Calculated properties

| Compound | Space group | System | Functional | Remark | Result |
|---|---|---|---|---|---|
| a-InGaZnO (In:Ga:Zn = 2:1:1) | - | O atom (neighbours Ga at 1.98 Å (which has 5 O), In at 2.11 Å (5 O), In at 2.20 Å (6 O), In at 2.32 Å (6 O)), non-defective cell, melt-quench realization 8, spectrum broadened by 1 eV, photon energies calibrated using the experimental ZnO peak | LAK with a full core hole on r2SCAN geometries | not checked against measurements; a learned potential made the glass | O K-edge absorption cross section at the 1st of 2 peaks 1.10 Mb; O K-edge XAS intensity at the top of peak 2 of 2 (as a cross section) 0.80 Mb |
| h-BN | P6_3/mmc, hexagonal | carbon–carbon complex (CN–CN), at the measured lattice, charge -1, spin 1/2, about C2v symmetry, nucleus: B with 2 N at 1.45 to 1.46 Å and 1 C at 1.50 Å, 1.5 Å from the atom with the most spin, mean of 2 alike | r2SCAN on HSE06 geometries | in a test radical the isotropic part was over 25% off the all-electron value | isotropic component of the boron-11 hyperfine interaction -8.04 MHz; dipolar hyperfine coupling T of ¹¹B (A∥ = a_iso + 2T) 2.70 MHz |
| ZrCp(NMe2)3 adsorbed on Ge(100)-(2×1), with one H on each dimer atom | - | coverage 0.78 per nm², reacted: ZrC11H24N3 (with H from the surface, on Ge) | ωB97M-V//r2SCAN+rVV10 | not checked against measurements; other products may be lower | energy change on reactive adsorption of the gas-phase molecule (negative if exothermic) -1.16 eV |
| amorphous In-Zn oxide (In:Zn = 5:1) | - | O atom (bonded to 2 In and 1 Zn at 2.07 to 2.10 Å), defect-free, quenched sample 3 | r2SCAN | such values missed their lab check; a learned potential made the glass | ¹⁷O NMR quadrupolar coupling parameter C_Q -4.12 MHz; electric field gradient asymmetry parameter 0.84 |
| formation of RhH(PH2)Cl(CO)2 from RhCl(CO)2 and PH3 by gas-phase oxidative addition | - | - | ωB97M-V//ωB97X-D3(BJ) | this method missed its lab check on transition metals' reaction enthalpies; a species has a lower, rearranged form; the bond is only partly broken in the product | enthalpy change from reactants to products at 298 K -49.9 kJ mol⁻¹; free enthalpy of reaction ΔrG at 100 °C and 1 bar 6.1 kJ mol⁻¹; free enthalpy of reaction ΔrG at 200 °C and 1 bar 21.4 kJ mol⁻¹; free enthalpy of reaction ΔrG at 300 °C and 1 bar 36.4 kJ mol⁻¹; free enthalpy of reaction ΔrG at 400 °C and 1 bar 51.3 kJ mol⁻¹ |
| single Re atom on freestanding monolayer 1H-MoTe2 with a V_Mo defect | - | - | r2SCAN+rVV10 | this method missed its lab check | binding energy at the most stable site, relative to the free atom (positive = bound) 10.25 eV; transition-state energy relative to the isolated atom, for passage through the sheet -3.91 eV; energy change on moving one Re atom from the bulk to its most stable site -2.29 eV; formation energy of the pass-through transition state, referenced to bulk Re 4.05 eV; relative energy of the deepest site (zero: adatom on pristine sheet) -8.76 eV; transition-state energy for passing through the sheet, relative to an adatom on the pristine sheet -2.43 eV |
| NH3-assisted hydrolysis of the Si–Si bond in the silicon cluster model SiH(SiH3)(OH)-SiH3 in aqueous solution | - | 3 additional explicit water molecules, 1 M etchant, associative mechanism | ωB97M-V/C-PCM//B3LYP-D4 | this method missed its lab check | ΔG of the product complex vs. separated reactants (25 °C) -66.1 kJ mol⁻¹ |
| chlorinated rutile TiO2(110), with 2.6 terminal Cl and 2.6 bridging Cl per nm² | - | etch step *TiCl2 + HCl(g) → *TiCl2-Cl + H (on 1 O), where Cl is shared with Ti (HCl splitting its H-Cl bond), at a site where one Ti atom starts bonded to O at 1.83, O at 1.84, O at 1.96, O at 2.01, Cl at 2.47, Cl at 2.50 Å, 1.15 nm² cell | RPBE//r2SCAN+rVV10 | not checked against measurements; includes the strain of a crowded layer; sensitive to the slab's thickness | binding energy of the reactant on the surface before reaction (negative if bound) 0.17 eV |